First-principles data

orthorhombic IrGaSi (Aea2, #41), temperature: 900, bands: hse06, carriers: electrons, doping: 19
functional: phonons at Γ and the response to a field (r2SCAN)
static permittivity entered in the AMSET transport calculation: 34.2
effective phonon energy for polar optical scattering: 35 meV